Within r²SCAN+rVV10, the reaction H* + H* → H2(g) (recombinative desorption) at two top atoms that face each other across a trough (Ga-H and Sb-H) on otherwise clean GaSb(110) (1.58 nm² cell) is found to have a H-H distance at the transition state (a bond that the reaction forms) of 1.31 Å, a Ga-H distance at the transition state (a bond that the reaction breaks) of 1.71 Å, a Sb-H distance at the transition state (a bond that the reaction breaks) of 1.89 Å and a lower bound on the transition state's imaginary frequency of 1069 cm-1.